{"formula": "BaEr₂ZnO₅", "sg": "Pnma, orthorhombic", "xc": "r²SCAN", "clamped-ion dielectric permittivity ε(∞)": 4.19}
{"formula": "tetragonal AgInS₂", "case": "at the r2SCAN geometry", "xc": "HSE06", "computed bandgap energy [eV]": 1.47, "expt.": "band gap 1.9 eV (chalcopyrite, direct, at unspecified low temperature, electroreflectance)"}